Calculated properties

Within r2SCAN, LiSiSe$_2$ (space group P-1, triclinic) is found to have a mean Bader charge (Li) of 0.91 e, a mean Bader charge (Si) of 1.63 e and a mean Bader charge (Se) of -1.27 e.
Within r2SCAN+rVV10, Ra$_2$OBrF (space group P3m1, trigonal) is found to have a calculated least direct gap of 3.02 eV and a calculated band gap with spin-orbit coupling of 2.55 eV.
Within r2SCAN+rVV10, CoPt$_2$Te$_6$ (space group P-31m, trigonal) is found to have a permittivity at 633 nm (ε1) of -0.45 and a permittivity at 633 nm (ε2) of 24.
Within r2SCAN, KNaSi$_2$O$_5$ (space group P2$_1$/c, monoclinic) is found to have a calculated least direct gap of 5.36 eV.
Within r2SCAN, AlB2-type YbSi$_2$ is found to have an interband ε2 (3 eV) of 8.6 and an interband ε2 (5 eV) of 12.
Within r2SCAN, Ti5Nb5P6 (space group Amm2) is found to have a mean Bader charge (Ti) of 1.19 e, a mean Bader charge (Nb) of 0.88 e and a mean Bader charge (P) of -1.72 e.
NaSr$_2$InI$_6$ (space group R3, rhombohedral) was studied in r2SCAN+rVV10, where its nearest neighbours (Na–I) equals 3.18 Å, its nearest neighbours (Sr–I) equals 3.25 Å and its nearest neighbours (In–I) equals 3.36 Å.
Within r2SCAN, ZrMo$_4$ (space group I4/m, tetragonal) is found to have a width of hyperbolic range of 0.00 eV and a mean interband ε2 from 800 to 2500 nm of 49.
LaPd$_2$Ga$_4$ (space group Pnma, orthorhombic) was studied in r2SCAN, where its nearest neighbours (Pd–Ga) equals 2.47 Å and its nearest neighbours (La–Ga) equals 3.20 Å.
Within r2SCAN, ZrCo$_2$SiB (space group I4mm, tetragonal) is found to have a plasma frequency of 4.38 eV, a rms Fermi velocity of 4.12 ×10⁵ m/s, a resistivity times mean free path of 12.3 ×10⁻¹⁶ Ω m², a lowest plasma frequency of 3.65 eV, a highest plasma frequency of 5.56 eV and a resistivity times mean free path along best axis of 8.77 ×10⁻¹⁶ Ω m².
TiTa$_2$W$_2$Mo$_4$ (space group C2/m, monoclinic) was studied in r2SCAN, where its resistivity times mean free path along worst axis equals 12.7 ×10⁻¹⁶ Ω m².
Within r2SCAN, ScNbRh$_2$Bi$_2$ (space group Pmn2$_1$, orthorhombic) is found to have an elastic constant (C11) of 200 GPa, an elastic constant (C12) of 93.1 GPa, an elastic constant (C13) of 93.5 GPa, an elastic constant (C22) of 197 GPa, an elastic constant (C23) of 93.6 GPa and an elastic constant (C33) of 201 GPa.